Computed values

1. inverse Heusler Mn2CoAl, (001) plane strained biaxially by +1.6%: PBE0 (remark: doubtful) max. atomic spin moment m_s 3.757 μB
2. MnI2 (P-3m1): HSE06 hybrid DFT (remark: not the ground state) max. atomic spin moment m_s 4.524 μB [experimental value: ordered moment 4.6 μB (hexagonal, for Mn, neutron diffraction)]
3. La2FeAlO6 (P4/mmm): DFT-LDA (remark: doubtful) max. atomic spin moment m_s 2.188 μB
4. MnAl (Pm-3m): DFT (PBE) (remark: not the ground state) max. atomic spin moment m_s 2.294 μB [experimental value: MnAl (τ, P4/mmm): ordered moment 1.94 μB (for Mn)]
5. Cr2O3 (R-3c), (11-20) plane strained biaxially by +0.5%: DFT (PBEsol) max. atomic spin moment m_s 2.527 μB, E_strain 0.425 meV/atom, average in-plane normal stress (+ tensile, − compressive) 1.723 GPa [experimental value: unstrained Cr2O3 (R-3c): ordered moment 2.8 μB (for Cr, 4.2 K)]
6. La2FeScO6 (P4/mmm), keeping the La2FeAlO6 lattice: HSEsol max. atomic spin moment m_s 1.714 μB
7. VIr5Ag2B2 (P4/mbm): DFT (PBE) max. atomic spin moment m_s 0.000 μB
8. Mn2PBr (Cm), +1% [100] uniaxial strain: HSEsol max. atomic spin moment m_s 4.171 μB